Relaxed structures from a DFT study of interstitial O near the interface of amorphous HfO2 on amorphous InGaZn4O7

They can include metastable forms and reference structures, such as a clean host or a free molecule. Learned potentials proposed many of the starting structures, and made any amorphous part.

A periodic cell (Ga11Hf40In11O158Zn44, charge -1, net moment 1 μB), relaxed in r2SCAN:
264
Lattice="11 0 0 0 11 0 0 0 26.5684" pbc="T T T"
O 4.364 8.6 0.202
O 10.934 7.202 0.54
O 2.931 6.525 0.591
In 1.728 2.518 0.78
O 9.725 9.543 0.899
O 6.792 8.795 1.003
Zn 0.176 10.838 1.04
Zn 7.44 6.899 1.08
Zn 5.709 1.667 1.156
O 1.384 4.474 1.4
O 6.163 5.429 1.382
Zn 2.775 8.343 1.414
O 5.179 10.816 1.502
O 1.814 9.944 1.62
In 7.947 10.458 1.586
Zn 4.413 6.076 1.865
O 0.15 1.644 2.004
Zn 10.222 7.979 2.184
Zn 3.35 10.966 2.163
O 2.871 1.852 2.399
O 5.743 2.83 2.649
O 8.995 4.023 2.635
Zn 5.447 9.092 2.619
Zn 7.018 4.23 2.671
O 8.505 7.141 2.744
Ga 9.631 2.356 2.845
O 8.581 0.864 2.923
O 4.162 7.745 2.88
Zn 1.589 5.102 3.178
O 3.609 5.325 3.551
O 6.989 9.821 3.594
Zn 1.232 1.744 3.721
In 3.952 3.181 3.676
O 0.228 6.455 3.657
O 10.238 9.127 3.907
O 4.12 10.479 3.988
In 9.16 5.627 4.097
Zn 8.202 8.537 4.344
Zn 9.694 0.02 4.404
Zn 5.867 0.242 4.403
O 1.899 3.488 4.401
O 10.285 1.959 4.61
O 7.185 4.811 4.582
Ga 3.65 6.961 4.618
O 2.242 8.324 4.625
Ga 0.444 7.96 4.74
O 1.516 0.306 5.079
O 5.097 2.046 5.089
Ga 2.85 9.991 5.169
Zn 6.479 3.319 5.498
O 8.335 7.13 5.639
O 5.133 7.363 5.659
Zn 1.168 4.635 5.856
O 10.157 4.95 5.865
Zn 6.594 6.104 6.038
Zn 9.692 3.054 6.15
O 8.922 10.455 6.083
O 2.502 6.071 6.199
O 6.058 10.847 6.403
Ga 1.237 1.329 6.588
O 0.153 7.933 6.561
Zn 5.438 8.961 6.708
Zn 4.711 1.281 6.803
O 7.865 2.432 6.756
O 0.604 3.006 6.949
O 5.441 4.513 6.864
O 3.39 9.476 6.903
Ga 7.731 0.519 6.962
In 9.541 6.574 7.307
Zn 10.239 9.594 7.268
O 2.899 1.136 7.444
Zn 3.792 5.297 7.477
Zn 2.073 7.693 7.495
O 0.16 0.306 7.69
O 7.711 5.525 7.98
O 6.4 8.35 8.332
In 6.654 3.666 8.421
O 5.293 2.04 8.515
Ga 2.713 10.475 8.468
Zn 0.718 3.908 8.716
O 10.746 5.584 8.731
O 9.447 8.437 8.705
O 7.737 0.292 8.771
O 3.551 6.91 8.806
O 1.532 9.091 8.83
O 2.681 4.175 8.882
Zn 3.352 2.366 9.197
Ga 0.274 0.951 9.419
Zn 4.673 8.384 9.424
In 6.779 6.488 9.575
O 4.238 10.274 9.607
Zn 5.773 0.576 9.662
O 10.718 2.627 9.797
In 7.749 9.367 9.785
O 2.068 0.79 9.85
O 5.397 4.923 10.026
In 10.98 8.973 10.26
Zn 8.303 1.362 10.447
O 7.401 3.13 10.415
In 3.338 5.543 10.439
O 10.14 10.917 10.388
Ga 10.316 5.937 10.457
O 6.085 8.021 10.837
O 8.464 6.15 10.862
O 4.102 2.122 11.036
O 6.937 0 11.116
O 0.557 7.146 11.054
Zn 5.595 3.381 11.359
In 3.333 0.001 11.53
O 8.974 8.891 11.48
Zn 8.437 4.3 11.622
O 10.436 4.571 11.715
Zn 10.775 2.641 11.756
O 1.586 9.816 11.921
O 2.308 4.621 12.057
O 3.723 6.941 12.056
Zn 2.063 7.975 12.163
O 9.099 1.613 12.311
Zn 9.451 10.637 12.256
Zn 2.743 2.685 12.376
Zn 8.314 7.419 12.524
Ga 5.185 7.981 12.547
O 4.731 9.768 12.583
O 1.02 1.831 12.952
Zn 6.395 10.808 12.964
Zn 0.57 5.46 13.07
O 5.132 4.039 13.161
O 6.564 7.073 13.399
O 3.706 0.958 13.454
O 8.159 4.125 13.532
Zn 3.462 5.118 13.627
Zn 1.045 10.873 13.685
O 6.531 1.647 13.794
O 1.393 7.126 13.762
Ga 8.266 2.294 13.871
Zn 6.466 5.136 13.937
O 9.544 6.683 13.858
O 10.202 9.979 13.908
Zn 10.745 8.124 14.347
O 7.168 9.627 14.318
O 2.923 3.218 14.375
O 10.905 4.271 14.61
Zn 4.071 10.279 14.592
Hf 4.785 2.266 14.68
O 4.524 8.229 14.714
O 2.177 9.73 14.862
Hf 1.108 2.692 14.972
O 9.312 1.551 15.195
Hf 9.24 5.266 15.298
O 3.079 5.765 15.436
Hf 2.584 7.73 15.41
Hf 8.76 10.321 15.428
Hf 6.503 7.886 15.544
O 0.973 0.854 15.591
O 7.218 5.921 15.585
O 4.747 0.708 16.012
O 5.037 3.782 16.048
O 8.462 8.361 16.143
O 8.134 3.769 16.182
O 0.645 7.931 16.152
O 7.536 0.467 16.584
O 10.267 9.987 16.694
O 1.782 3.324 16.794
Hf 1.317 10.27 16.875
O 5.345 6.61 17.017
Hf 3.318 4.668 17.147
O 9.752 6.024 17.055
O 2.923 8.806 17.148
O 5.869 9.127 17.051
Hf 8.701 2.113 17.212
Hf 6.554 4.754 17.348
Hf 10.138 7.988 17.521
Hf 5.806 0.096 17.673
O 1.887 0.717 18.098
O 10.181 3.529 18.063
Hf 4.435 7.945 18.212
O 10.09 1.041 18.308
O 7.21 2.897 18.321
O 2.922 6.28 18.327
Hf 0.847 2.329 18.514
O 4.842 4.333 18.497
O 7.636 5.833 18.691
O 0.49 9.262 18.653
O 8.781 8.699 18.959
O 4.637 9.942 18.967
O 7.391 0.309 19.061
O 5.053 1.56 19.209
O 2.24 3.866 19.184
Hf 9.503 5.145 19.172
O 0.103 6.673 19.179
Hf 9.251 10.669 19.604
O 5.583 7.468 19.872
Hf 4.131 3.328 20.1
Hf 1.714 5.703 20.108
Hf 7.136 2.069 20.306
Hf 7.608 7.774 20.335
O 8.555 3.689 20.425
Hf 4.292 0.075 20.544
O 0.521 2.065 20.503
Hf 1.091 8.932 20.482
O 2.65 7.587 20.623
O 2.341 10.465 20.635
O 10.831 4.693 20.785
O 8.893 1.206 20.87
O 8.866 6.436 20.938
O 10.769 10.425 21.043
O 3.264 1.792 21.135
O 5.849 3.498 21.124
O 3.412 4.949 21.25
O 8.244 9.593 21.299
O 6.084 0.608 21.471
Hf 9.935 2.829 21.607
Hf 4.637 7.448 21.732
O 4.662 9.518 21.837
Hf 1.507 0.895 21.886
O 10.888 7.973 22.001
O 6.663 8.034 22.224
O 1.273 5.897 22.355
Hf 10.046 5.964 22.533
O 5.59 5.939 22.711
Hf 6.496 10.12 22.708
O 7.764 2.561 22.762
O 1.514 3.094 22.871
Hf 9.873 9.883 22.873
O 10.755 1.165 23.029
Hf 6.452 4.134 23.014
O 1.393 9.736 22.955
Hf 2.745 4.552 23.166
O 10.124 4.002 23.291
O 3.385 7.344 23.282
O 8.079 5.538 23.411
Hf 1.4 7.688 23.479
O 2.588 0.847 23.648
O 4.522 3.458 23.602
O 8.233 10.865 23.611
O 8.872 8.136 23.681
Hf 7.033 7.184 24.204
O 5.747 0.524 24.294
O 5.451 8.7 24.395
O 10.876 6.733 24.505
Hf 0.27 2.586 24.583
Hf 7.742 1.569 24.666
Hf 4.04 1.809 24.793
O 2.406 5.717 24.821
O 10.715 9.648 24.778
Hf 1.822 10.455 24.93
O 7.089 3.584 25.04
Zn 8.929 4.619 25.17
O 9.469 2.025 25.316
O 5.575 6.136 25.347
Hf 3.912 7.277 25.347
O 2.125 8.476 25.256
O 2.266 2.944 25.365
O 7.65 8.945 25.567
Hf 9.668 8.172 25.696
O 3.655 0.009 25.798
O 10.824 4.224 25.787
O 8.343 6.479 25.902
O 0.856 0.896 26.012
Hf 5.602 10.022 26.064
Zn 5.779 4.404 26.281
O 4.773 2.732 26.416
Hf 1.054 5.715 26.39
O 7.114 0.64 26.55

A periodic cell (Ga11Hf40In11O158Zn44), relaxed in r2SCAN:
264
Lattice="11 0 0 0 11 0 0 0 26.5684" pbc="T T T"
O 9.8 9.758 0.143
O 4.425 8.617 0.162
O 10.909 7.14 0.519
O 2.956 6.499 0.669
In 1.461 2.566 0.84
O 6.82 8.992 0.92
Zn 7.366 7.121 1.088
Zn 0.282 10.877 1.101
O 6.183 5.569 1.296
Zn 5.823 1.858 1.438
O 1.284 4.526 1.483
Zn 2.881 8.37 1.458
O 1.905 9.968 1.55
O 5.203 10.996 1.539
O 9.734 9.634 1.651
In 7.839 10.629 1.681
O 10.85 1.656 2.01
Zn 4.425 5.99 1.977
Zn 3.356 0.081 2.183
Zn 10.193 7.73 2.234
O 7.724 1.556 2.384
O 2.611 1.875 2.475
Zn 5.546 9.105 2.499
O 5.329 3.325 2.563
O 8.893 4.162 2.697
Zn 6.91 4.386 2.693
Ga 9.287 2.399 2.794
O 8.399 7.217 2.807
O 4.248 7.788 2.889
Zn 1.461 5.182 3.243
O 3.431 5.433 3.632
O 7.003 9.944 3.631
Zn 0.97 1.848 3.717
O 0.101 6.512 3.683
In 3.706 3.228 3.765
O 3.976 10.58 4.029
O 10.219 9.144 4.089
In 9.001 5.7 4.179
Zn 5.762 0.231 4.421
O 9.949 1.877 4.52
O 1.692 3.534 4.458
Zn 8.218 8.677 4.454
O 7.046 4.887 4.631
Ga 3.623 7.06 4.607
O 2.181 8.347 4.596
Ga 0.402 7.939 4.842
Zn 10.125 10.943 4.763
O 5.011 2.068 5.034
O 1.268 0.316 5.095
Ga 2.719 10.033 5.18
Zn 6.348 3.366 5.489
O 8.248 7.194 5.704
O 5.028 7.391 5.742
Zn 1.028 4.686 5.949
O 10.029 4.956 5.893
Zn 9.549 3.057 6.123
Zn 6.501 6.15 6.121
O 8.877 10.434 6.16
O 2.349 6.086 6.296
O 5.984 10.861 6.416
O 0.091 7.912 6.647
Ga 1.178 1.353 6.652
O 7.749 2.44 6.748
Zn 4.656 1.321 6.78
Zn 5.343 8.998 6.769
O 0.438 2.987 6.944
O 5.333 4.509 6.888
O 3.278 9.513 6.897
Ga 7.66 0.527 6.97
O 2.844 1.154 7.42
In 9.444 6.576 7.361
Zn 10.167 9.563 7.383
Zn 3.694 5.302 7.485
Zn 1.973 7.648 7.597
O 0.134 0.271 7.724
O 7.608 5.535 7.992
In 6.571 3.666 8.43
O 6.335 8.356 8.365
O 5.227 2.032 8.511
Ga 2.649 10.469 8.479
Zn 0.631 3.885 8.737
O 7.687 0.292 8.778
O 10.675 5.568 8.751
O 9.383 8.393 8.774
O 2.591 4.153 8.892
O 3.494 6.903 8.855
O 1.48 9.079 8.888
Zn 3.309 2.368 9.214
Ga 0.231 0.926 9.454
Zn 4.621 8.373 9.47
Zn 5.731 0.566 9.648
In 6.72 6.474 9.626
O 4.19 10.267 9.601
O 2.034 0.788 9.849
O 10.652 2.595 9.814
In 7.692 9.358 9.818
O 5.337 4.9 10.035
In 10.94 8.944 10.329
Zn 8.261 1.368 10.439
O 7.362 3.132 10.414
O 10.095 10.88 10.394
In 3.284 5.515 10.451
Ga 10.269 5.922 10.482
O 8.418 6.13 10.89
O 6.038 8.009 10.876
O 4.078 2.103 11.038
O 0.529 7.11 11.094
O 6.893 10.997 11.113
Zn 5.572 3.362 11.367
O 8.927 8.872 11.512
In 3.316 10.989 11.533
Zn 8.403 4.277 11.645
O 10.405 4.552 11.729
Zn 10.757 2.632 11.775
O 1.574 9.796 11.931
O 2.275 4.597 12.069
O 3.704 6.89 12.1
Zn 2.063 7.96 12.181
O 9.074 1.606 12.299
Zn 9.398 10.635 12.252
Zn 2.739 2.673 12.387
Zn 8.29 7.393 12.56
Ga 5.154 7.952 12.598
O 4.696 9.743 12.59
O 1.015 1.826 12.957
Zn 6.363 10.785 12.954
Zn 0.559 5.455 13.065
O 5.134 4.017 13.162
O 6.54 7.017 13.423
O 3.702 0.946 13.453
O 8.17 4.108 13.566
Zn 3.476 5.133 13.599
Zn 1.042 10.864 13.683
O 6.534 1.622 13.782
O 1.391 7.116 13.783
Ga 8.265 2.278 13.875
O 9.551 6.661 13.874
O 10.206 9.971 13.872
Zn 6.469 5.08 13.989
Zn 10.745 8.122 14.321
O 7.158 9.581 14.271
O 2.944 3.215 14.384
O 10.93 4.269 14.624
Zn 4.07 10.266 14.599
Hf 4.796 2.242 14.668
O 4.513 8.202 14.71
O 2.184 9.718 14.875
Hf 1.13 2.692 14.971
O 9.325 1.528 15.178
Hf 9.279 5.253 15.334
O 3.114 5.755 15.423
Hf 2.579 7.711 15.428
Hf 8.737 10.325 15.357
Hf 6.505 7.838 15.526
O 0.979 0.85 15.575
O 7.266 5.888 15.613
O 4.751 0.69 16.009
O 5.111 3.768 16.026
O 8.468 8.34 16.096
O 8.2 3.749 16.223
O 0.642 7.954 16.15
O 7.519 0.475 16.507
O 10.232 10.006 16.618
O 1.836 3.31 16.794
Hf 1.303 10.278 16.848
O 5.383 6.574 17.009
O 5.869 9.107 16.989
Hf 3.395 4.624 17.101
O 9.819 6.02 17.113
Hf 8.728 2.057 17.223
O 2.897 8.779 17.192
Hf 6.609 4.713 17.374
Hf 10.091 8.027 17.45
Hf 5.845 0.073 17.643
O 1.949 0.7 18.052
O 10.259 3.513 18.052
Hf 4.465 7.92 18.19
O 10.172 1.036 18.28
O 7.252 2.875 18.333
O 2.974 6.22 18.279
Hf 0.92 2.307 18.501
O 4.894 4.266 18.489
O 0.311 9.396 18.629
O 7.695 5.809 18.738
O 8.739 8.656 18.893
O 7.527 0.31 18.964
O 4.761 9.87 18.96
O 5.098 1.486 19.19
O 2.332 3.794 19.208
Hf 9.579 5.1 19.174
O 0.302 6.84 19.296
Hf 9.38 10.594 19.527
O 5.644 7.398 19.813
Hf 4.203 3.229 20.083
Hf 1.864 5.67 20.062
Hf 7.227 1.976 20.309
Hf 7.663 7.667 20.276
Hf 1.097 8.765 20.332
O 8.671 3.619 20.374
O 0.653 1.992 20.505
O 2.796 7.579 20.542
O 2.404 10.322 20.482
Hf 4.364 10.965 20.535
O 10.97 4.667 20.719
O 9.002 1.09 20.842
O 8.998 6.396 20.924
O 10.905 10.341 21.026
O 5.917 3.403 21.097
O 3.348 1.663 21.18
O 3.607 5.025 21.16
O 8.343 9.502 21.241
O 6.175 0.508 21.413
Hf 10.034 2.716 21.559
Hf 4.69 7.364 21.644
Hf 1.608 0.69 21.817
O 4.703 9.437 21.873
O 10.986 8.005 22.015
O 6.694 7.983 22.141
O 1.437 5.977 22.276
Hf 10.262 5.878 22.436
O 5.754 5.863 22.624
O 7.873 2.505 22.661
Hf 6.559 10.04 22.723
Hf 9.833 9.849 22.752
O 10.873 1.152 22.925
O 1.852 9.734 22.941
O 1.783 3.325 22.983
Hf 6.574 4.045 22.962
Hf 3.015 4.742 23.137
O 10.326 3.932 23.181
O 3.568 7.246 23.343
O 8.279 5.453 23.424
Hf 1.543 7.768 23.436
O 4.648 3.481 23.618
O 8.277 10.848 23.573
O 8.825 8.209 23.687
O 2.365 1.037 23.77
Hf 7.09 7.043 24.048
O 5.741 0.574 24.218
O -0.001 6.653 24.423
Hf 0.588 2.474 24.463
O 6.042 8.87 24.506
O 10.907 9.509 24.489
Hf 7.788 1.494 24.661
Hf 4.072 1.9 24.839
Zn 9.165 4.127 24.876
O 2.502 5.657 24.894
O 7.198 3.556 24.967
Hf 1.875 10.438 24.956
O 9.576 2.094 25.081
O 5.591 6.101 25.228
O 2.183 8.415 25.275
Hf 3.92 7.173 25.475
Hf 9.855 8.019 25.498
O 2.423 2.901 25.605
O 3.685 0.018 25.744
O 0.021 4.1 25.743
O 8.178 6.981 25.87
O 0.848 0.868 26.01
Hf 5.579 10.182 26.054
Zn 5.926 4.413 26.249
O 7.261 0.441 26.346
O 5.106 2.627 26.364
Hf 1.102 5.666 26.397

A periodic cell (Ga11Hf40In11O158Zn44), relaxed in r2SCAN:
264
Lattice="11 0 0 0 11 0 0 0 26.5684" pbc="T T T"
O 4.405 8.6 0.219
O 10.923 7.107 0.545
O 2.972 6.47 0.68
In 1.438 2.515 0.874
O 6.789 8.974 0.971
O 9.77 9.452 0.993
Zn 7.353 7.112 1.125
Zn 0.193 10.753 1.064
O 6.188 5.551 1.299
Zn 5.914 1.829 1.481
O 1.271 4.486 1.485
Zn 2.882 8.341 1.51
O 1.908 9.956 1.499
O 5.218 0.001 1.576
In 8.04 10.514 1.58
O 10.861 1.56 2.03
Zn 4.44 6.001 1.988
Zn 3.353 0.068 2.169
Zn 10.185 7.893 2.214
O 7.818 1.456 2.258
O 2.631 1.861 2.487
O 5.42 3.268 2.641
Zn 5.573 9.13 2.582
O 8.912 4.13 2.693
Zn 6.941 4.401 2.706
Ga 9.306 2.366 2.777
O 8.424 7.24 2.799
O 4.277 7.78 2.921
Zn 1.473 5.178 3.225
O 3.451 5.413 3.625
O 7.087 9.981 3.603
Zn 0.99 1.834 3.727
O 0.123 6.518 3.664
In 3.731 3.215 3.76
O 10.267 9.173 3.962
O 4.015 10.564 4.017
In 9.053 5.715 4.145
Zn 5.806 0.246 4.393
O 9.958 1.876 4.517
O 1.713 3.525 4.451
Zn 8.237 8.707 4.483
O 7.101 4.891 4.641
Ga 3.628 7.03 4.637
O 2.205 8.351 4.579
Zn 10.149 10.944 4.74
Ga 0.42 7.957 4.794
O 5.029 2.054 5.045
O 1.29 0.303 5.097
Ga 2.754 10.029 5.173
Zn 6.364 3.367 5.469
O 8.289 7.207 5.688
O 5.057 7.376 5.746
Zn 1.058 4.694 5.928
O 10.06 4.966 5.877
Zn 9.569 3.072 6.111
Zn 6.542 6.148 6.117
O 8.906 10.398 6.128
O 2.397 6.098 6.265
O 6.021 10.846 6.393
Ga 1.197 1.359 6.646
O 0.112 7.933 6.6
O 7.775 2.427 6.732
Zn 4.687 1.3 6.782
Zn 5.375 8.99 6.758
Ga 7.698 0.511 6.948
O 0.468 3 6.931
O 5.352 4.5 6.878
O 3.305 9.502 6.891
In 9.474 6.584 7.343
O 2.863 1.143 7.409
Zn 10.215 9.569 7.384
Zn 3.723 5.309 7.489
Zn 2.003 7.671 7.564
O 0.116 0.306 7.709
O 7.628 5.539 7.973
In 6.591 3.661 8.416
O 6.358 8.354 8.359
O 5.244 2.025 8.508
Ga 2.672 10.472 8.472
Zn 0.651 3.889 8.725
O 10.695 5.573 8.736
O 7.712 0.284 8.759
O 3.501 6.911 8.846
O 9.412 8.395 8.761
O 1.469 9.102 8.846
O 2.612 4.16 8.883
Zn 3.327 2.373 9.208
Ga 0.244 0.935 9.447
Zn 4.641 8.371 9.464
Zn 5.752 0.559 9.639
In 6.737 6.472 9.613
O 4.204 10.265 9.595
O 2.047 0.791 9.837
O 10.674 2.606 9.813
In 7.718 9.355 9.806
O 5.347 4.905 10.023
In 10.961 8.953 10.326
Zn 8.277 1.371 10.426
O 7.372 3.134 10.403
O 10.109 10.886 10.386
In 3.291 5.522 10.451
Ga 10.289 5.924 10.469
O 8.437 6.13 10.874
O 6.055 8.008 10.866
O 4.083 2.112 11.035
O 0.553 7.113 11.071
O 6.914 10.996 11.101
Zn 5.578 3.371 11.362
O 8.947 8.873 11.503
In 3.325 10.998 11.528
Zn 8.419 4.278 11.635
O 10.418 4.556 11.72
Zn 10.773 2.636 11.776
O 1.583 9.799 11.917
O 2.284 4.605 12.073
O 3.714 6.902 12.089
Zn 2.071 7.963 12.178
Zn 9.408 10.64 12.243
O 9.083 1.612 12.29
Zn 2.744 2.679 12.392
Zn 8.306 7.389 12.544
Ga 5.164 7.96 12.586
O 4.706 9.752 12.58
Zn 6.368 10.801 12.943
O 1.022 1.828 12.967
Zn 0.548 5.463 13.073
O 5.136 4.027 13.16
O 3.71 0.954 13.449
O 6.555 7.029 13.41
O 8.177 4.113 13.556
Zn 3.472 5.131 13.616
Zn 1.049 10.873 13.682
O 6.539 1.635 13.776
O 1.387 7.127 13.777
Ga 8.273 2.284 13.865
O 9.572 6.648 13.851
O 10.214 9.982 13.866
Zn 6.477 5.089 13.976
Zn 10.732 8.128 14.329
O 7.154 9.604 14.267
O 2.948 3.219 14.387
O 10.933 4.268 14.631
Zn 4.079 10.272 14.596
Hf 4.802 2.251 14.672
O 4.515 8.202 14.699
O 2.187 9.734 14.874
Hf 1.138 2.698 14.99
O 9.328 1.534 15.171
Hf 9.279 5.258 15.333
Hf 8.743 10.334 15.349
O 3.099 5.762 15.441
Hf 2.573 7.721 15.413
Hf 6.515 7.842 15.509
O 0.982 0.855 15.592
O 7.266 5.888 15.603
O 4.769 0.69 15.996
O 5.103 3.769 16.039
O 8.494 8.326 16.029
O 8.203 3.755 16.226
O 0.64 7.969 16.152
O 7.546 0.472 16.532
O 10.229 10.009 16.619
O 1.846 3.307 16.812
Hf 1.288 10.277 16.854
O 5.385 6.566 16.997
O 5.884 9.107 16.973
Hf 3.39 4.643 17.131
O 9.813 6.019 17.111
Hf 8.746 2.068 17.223
O 2.885 8.774 17.185
Hf 6.609 4.708 17.376
Hf 10.07 8.022 17.448
Hf 5.856 0.074 17.64
O 1.941 0.682 18.078
O 10.263 3.52 18.063
Hf 4.471 7.923 18.158
O 10.171 1.039 18.288
O 7.251 2.845 18.333
O 2.978 6.238 18.32
Hf 0.914 2.297 18.527
O 4.898 4.28 18.504
O 7.687 5.799 18.747
O 0.233 9.402 18.68
O 8.639 8.633 18.788
O 4.719 9.876 18.913
O 7.497 0.264 19.008
O 5.056 1.499 19.151
O 2.324 3.811 19.222
Hf 9.575 5.097 19.196
O 0.27 6.835 19.305
Hf 9.377 10.56 19.54
O 5.624 7.43 19.809
Hf 4.194 3.236 20.089
Hf 1.821 5.668 20.096
Hf 7.22 1.951 20.319
Hf 7.662 7.675 20.262
O 8.652 3.614 20.372
Hf 1.05 8.771 20.385
O 0.639 1.989 20.526
O 2.345 10.321 20.514
Hf 4.278 10.99 20.46
O 2.727 7.563 20.637
O 10.956 4.666 20.727
O 8.999 1.085 20.837
O 8.964 6.389 20.973
O 5.899 3.38 21.122
O 8.556 9.351 21.13
O 10.911 10.357 21.128
O 3.296 1.678 21.155
O 3.6 5.033 21.192
O 6.058 0.513 21.395
Hf 10.027 2.746 21.566
Hf 4.67 7.36 21.619
O 4.537 9.442 21.835
Hf 1.567 0.686 21.871
O 0.027 7.988 22.067
O 6.652 8.14 22.163
O 1.402 5.925 22.328
O 5.87 5.907 22.538
Hf 10.201 5.954 22.535
O 7.868 2.51 22.65
Hf 9.681 9.797 22.767
Hf 6.189 10.14 22.852
O 10.851 1.197 22.962
O 1.764 3.274 23.003
Hf 6.564 4.045 22.977
Hf 2.966 4.719 23.146
O 1.838 9.705 23.055
O 10.313 3.965 23.193
O 8.028 10.849 23.303
O 3.622 7.2 23.358
O 8.251 5.418 23.526
Hf 1.608 7.715 23.455
O 8.927 8.041 23.633
O 4.636 3.52 23.66
O 2.415 1.016 23.812
Hf 7.076 7.078 23.989
O 5.637 0.592 24.265
Hf 0.561 2.473 24.491
O 0.01 6.727 24.507
Hf 7.821 1.441 24.598
O 5.916 8.836 24.578
O 10.98 9.594 24.593
Hf 4.062 1.967 24.916
Zn 9.14 4.107 24.892
O 2.498 5.675 24.893
O 7.163 3.457 24.963
O 9.664 10.113 25.015
Hf 1.998 10.454 25.047
O 9.558 2.091 25.095
O 5.616 6.063 25.189
O 2.216 8.406 25.293
Hf 3.959 7.162 25.498
O 2.388 2.916 25.642
Hf 9.8 8.064 25.644
O 10.988 4.102 25.75
O 3.711 0.09 25.878
O 8.135 7.061 25.884
O 0.837 0.828 26.043
Zn 5.948 4.399 26.246
Hf 5.567 10.168 26.17
O 7.332 0.314 26.252
Hf 1.098 5.652 26.403
O 5.103 2.637 26.452
